Calculated properties

- gas-phase reaction ZrCp2Br2 → ZrCp2Br + Br: a collision-limit estimate on r²SCAN-D4//PBE0-D3(BJ) (remark: not checked against measurements) log₁₀ of the upper-bound high-pressure-limit rate coefficient in s⁻¹ at 200 °C -22.4, log₁₀ of the upper-bound high-pressure-limit rate coefficient in s⁻¹ at 300 °C -15.5, log₁₀ of the upper-bound high-pressure-limit rate coefficient in s⁻¹ at 400 °C -10.6
- SiO2(101) (α-cristobalite, single SiOH: 4.9 nm⁻²), O atom (in C9H17N2O3Zr; bonded to H and O; accepting an H bond from O, donating an H bond to O) of the adsorbed product of the step O-Zr(C5H5)(NMe2)2* + O3 → O-Zr(C5H5)(NMe2)(NMeCH2-OOOH)* (earlier: ZrCp(NMe2)3 binds at O-H and loses NMe2 as HNMe2), adsorbed at an areal density of 0.61/nm²: r²SCAN on r²SCAN+rVV10 geometries (remark: the product may have lower forms) initial-state Bader charge of O (no core hole) -0.61 e
- the aqueous cleavage of the Ge-Ge bond of Ge(GeH3)(OH)2-GeH3 (a cluster model of germanium) by HF2⁻, 3 further explicit waters, etchant at 1 mol/L, an alternative to the lowest path found, direct path with no adduct: ωB97M-V/C-PCM//B3LYP-D4 (remark: this method missed its lab check; ωB97M-V's barriers for Ge and SiGe are far above those from measured etch rates) activation free energy at 25 °C (largest rise from the reactants or any earlier minimum) 129.7 kJ mol⁻¹
- transition state 1 in the aqueous-phase Mo–O scission of the MoO3 model cluster MoO2(OH)-OMoO2OH by HBr, 3 further explicit waters, etchant at 1 mol/L, its parts already together, a path on which the metal first binds the new group; at this point: Mo-Br forms: B3LYP-D4/C-PCM distance between the central Mo and the leaving O 1.894 Å, imag. freq. (abs. value) 122 cm-1, molybdenum–bromine separation along the forming bond 3.245 Å, angle between the forming bond and the leaving-group bond 80 °
- amorphous In-Ga-Zn oxide (In:Ga:Zn = 5:1:3), O atom (bonded to 3 In at 2.07 to 2.16 Å), defect-free, quenched sample 2: HSE06 on r²SCAN geometries (remark: such values missed their lab check; a learned potential made the glass) nuclear quadrupole coupling constant C_Q of ¹⁷O 4.39 MHz
- gas-phase reaction AlBr3(py) → AlBr3 + pyridine, py: pyridine: PBE0-D3(BJ) Al-L bond length in the reactant (L = leaving ligand, bound through N) 1.984 Å, sum of Wiberg-Mayer bond orders to the leaving ligand 0.44, relaxed bond stiffness (inverse compliance) of the bond being cleaved 155 N/m, q_Bader(leaving ligand) in the reactant 0.02 e, vertical electronic dissociation energy (unrelaxed fragments) 215 kJ mol⁻¹
- amorphous In-Ga oxide (In:Ga = 3:1), O atom (bonded to 3 In; 3.36 Å from the defect) at an O vacancy holding one H (charge -1; as H on metal; the missing O was bonded to 4 In; nearest metals Ga at 1.6 Å, In at 2.2 Å, In at 2.3 Å, In at 2.6 Å and In at 3.7 Å): r2SCAN (remark: such values missed their lab check; a learned potential made the glass; it may ionize in a larger cell; metals trap two of the electrons, and in HSE06 such forms are almost never as stable as charge +1) nuclear quadrupole coupling constant C_Q of ¹⁷O 3.91 MHz, electric-field-gradient (EFG) asymmetry η 0.57
- Si (silicon), Sc interstitial, charge +2, spin 1/2, about C3v symmetry, nucleus: Si with 4 Si at 2.33 to 2.35 Å, 4.82 Å from the atom with the most spin: HSE06 (remark: the isotropic part lacks core polarization) ²⁹Si HFC A_xx (principal value of smallest magnitude) -19.0 MHz, middle principal silicon-29 HFC value by magnitude -19.1 MHz, ²⁹Si principal hyperfine coupling constant of largest magnitude -19.1 MHz
- adsorbed CH2NH on Si-terminated NbSi2(10-12): r²SCAN+rVV10//rev-vdW-DF2 (remark: the same calculation in rev-vdW-DF2 missed its lab check) adsorbate binding energy (negative = attractive) -2.09 eV, E_f [CH4(g)/NH3(g)/H2(g) reference] 0.59 eV
- Ta4N3 (I4/mmm), vacancy-mediated Mo diffusion, ordered alloy, substitutional on the Ta site, paired with a Ta vacancy: RPBE on r²SCAN geometries (remark: not checked against measurements; activation energies built on it missed their lab check) in-plane migration barrier, (001) plane 4.34 eV, upper bound on the barrier to 3D long-range migration, E_m 4.73 eV, energy of the highest solute–vacancy exchange transition state above the lowest-energy solute–vacancy pair 3.03 eV
- reaction Ru(dmbd)* → Ru(CH3C(CH)C(CH2)CH3)* + H* on Ru/Si-terminated CsCl-type RuSi(110), dmbd: 2,3-dimethylbutadiene: optB88-vdW//rev-vdW-DF2 (remark: the same calculation in rev-vdW-DF2 missed its lab check) transition-state energy relative to the adsorbed reactant 1.21 eV
- gas-phase dissociative electron attachment e⁻ + InF3(NHMe2) → InF2(NHMe2) + F⁻: B2GP-PLYP-D3(BJ)//ωB97X-D3(BJ) (remark: not checked against measurements) 0 K thermochemical limit for the reaction 1.46 eV